Crystal & Symmetry & System & Functional & Near-Fermi-level density of states (DOS, window half-width ≈ 0.4 eV) [states/eV per atom] \\
\hline
CHf$_{6}$N$_{7}$Zr$_{2}$ & Pmmm & V$_{\mathrm{Zr}}^{0}$ (next to 2 C and 4 N), 32-atom cell & r²SCAN & 0.231 \\